First-principles data

[r²SCAN+rVV10] Rb4CaBr6 (rubidium calcium bromide) (R-3c, rhombohedral), (11-20) facet, 2 Rb termination above 2 Br: tensile surface stress averaged over directions = 0.0 N/m
[r2SCAN] Ir-Sn compound Ir5Sn7 (I4mm, tetragonal), V_Sn^× defect, 4b position, fractional coordinates (0, 0.5, 0.09), tin-rich conditions: defect formation energy = 1.8 eV